Computed values

When Cd5PbSe4Te2 [P3m1] is calculated with DFT-PBEsol, the effective mass of electrons is 0.13 m0. When Al7NP6 [I-4m2] is calculated with DFT-PBEsol, the effective mass of electrons is 0.42 m0. We ran DFT-r2SCAN on SrAl2C2 [P-3m1] and found that its effective mass of electrons is 0.36 m0. We ran DFT-r2SCAN on tetragonal AlAgTe<sub>2</sub> [P-4m2, tetragonal] and found that its effective mass of electrons is 0.14 m0. We ran DFT-PBEsol on trigonal TiAu<sub>2</sub>F<sub>6</sub> [P-31m, trigonal] and found that its effective mass of electrons is 0.77 m0. We ran DFT-PBEsol on orthorhombic GaYO<sub>3</sub> [Pcca, orthorhombic] and found that its effective mass of electrons is 0.37 m0. We ran DFT-PBEsol on CsKSe [F-43m] and found that its effective mass of electrons is 0.33 m0. We ran DFT-r2SCAN on monoclinic CaP<sub>4</sub> [P2<sub>1</sub>/c, monoclinic] and found that its effective mass of electrons is 0.82 m0. When rhombohedral AlCdSbSe [R3m, rhombohedral] is calculated with DFT-PBEsol, the effective mass of electrons is 0.07 m0. We ran DFT-PBEsol on tetragonal ordered AlAs<sub>0.875</sub>Sb<sub>0.125</sub> [P-4m2, tetragonal] and found that its effective mass of electrons is 0.21 m0. When monoclinic KClF<sub>2</sub> [C2/m, monoclinic] is calculated with DFT-r2SCAN, the effective mass of electrons is 1.60 m0. When orthorhombic SnGe<sub>2</sub>N<sub>4</sub> [Imma, orthorhombic] is calculated with DFT-PBEsol, the effective mass of electrons is 0.16 m0. When monoclinic AgYO<sub>2</sub> [P2/m, monoclinic] is calculated with DFT-HSE06, the effective mass of electrons is 0.42 m0. We ran DFT-PBEsol on rhombohedral ZrZnO<sub>3</sub> [R-3, rhombohedral] and found that its effective mass of electrons is 2.00 m0. We ran WC on Li2MgHfSe4 [P2/m] (remark: doubtful) and found that its effective mass of electrons is 0.38 m0. When Ca3SeC3 [P-6m2] is calculated with mBJ (remark: doubtful), the effective mass of electrons is 1.65 m0. We ran EV93 on YAgTe2 [C2/m] (remark: doubtful) and found that its effective mass of electrons is 0.52 m0. When tetragonal AgCs<sub>5</sub>I<sub>4</sub> [I4/mmm, tetragonal] is calculated with PBEsol+D3(BJ), the effective mass of electrons is 0.46 m0. We ran DFT-r2SCAN on Cs2MgZnSTe2 [Cm] (remark: doubtful) and found that its effective mass of electrons is 0.40 m0. When rhombohedral Zn<sub>2</sub>CdBeO<sub>4</sub> [R3m, rhombohedral] is calculated with DFT-r2SCAN, the effective mass of electrons is 0.25 m0. When monoclinic Zn<sub>3</sub>Cd<sub>3</sub>S<sub>2</sub>Se<sub>4</sub> [Cm, monoclinic] is calculated with DFT-r2SCAN, the effective mass of electrons is 0.13 m0. We ran DFT-r2SCAN on orthorhombic ordered InSe<sub>0.5</sub>S<sub>0.5</sub> [Pmn2<sub>1</sub>, orthorhombic] and found that its effective mass of electrons is 0.32 m0. When NaSr2SbO [P4/mmm] is calculated with DFT-r2SCAN, the effective mass of electrons is 0.18 m0. When cubic CdCaCs<sub>2</sub>Br<sub>6</sub> [Fm-3m, cubic] is calculated with mBEEF, the effective mass of electrons is 0.40 m0.